Calculations on the (01-12) surface of CuScTe2 [P3m1] with r2SCAN meta-GGA yield a specific surface energy of 0.30 J/m2.
Calculations on the (0001) surface of HfTi<sub>2</sub>Nb<sub>4</sub>Mo [R3m] with r2SCAN meta-GGA yield a specific surface energy of 2.34 J/m2.
With r2SCAN meta-GGA, we obtain for the (01-11) surface of tellurium dioxide (TeO<sub>2</sub>) [P3<sub>2</sub>21] a specific surface energy of 0.54 J/m2.
Calculations on the (-221) surface of CsTl<sub>3</sub>Sn<sub>4</sub>S<sub>6</sub> [P-1] with r²SCAN+rVV10 yield a specific surface energy of 0.32 J/m2.
Calculations on the (331) surface of sulfuryl chloride (SO<sub>2</sub>Cl<sub>2</sub>) [Fdd2] with r²SCAN+rVV10 yield a specific surface energy of 0.13 J/m2.
With r²SCAN+rVV10, we obtain for the (0001) surface of GeSiBr [P-3m1] a specific surface energy of 0.12 J/m2.
Calculations on the (010) surface of Y7In3N2 [Cmmm] with r2SCAN meta-GGA yield a specific surface energy of 0.66 J/m2.
With r²SCAN+rVV10, we obtain for the (010) surface of In<sub>3</sub>AsSe<sub>3</sub> [Cm] a specific surface energy of 0.55 J/m2.
Calculations on the (011) surface of Pt<sub>3</sub>Zn<sub>2</sub>Ga [Pmmm] with r²SCAN+rVV10 yield a specific surface energy of 1.51 J/m2.
Calculations on the (023) surface of Ba<sub>2</sub>MgAsP [Cmc2<sub>1</sub>] with r²SCAN+rVV10 (remark: may be polar) yield a specific surface energy of 0.75 J/m2.
Calculations on the (021) surface of Mg<sub>2</sub>AsI<sub>6</sub>Br [C2/m] with r2SCAN meta-GGA yield a specific surface energy of 0.09 J/m2.
Calculations on the (105) surface of LiMg<sub>2</sub>Ga<sub>4</sub> [I4/mmm] with r2SCAN meta-GGA yield a specific surface energy of 0.66 J/m2.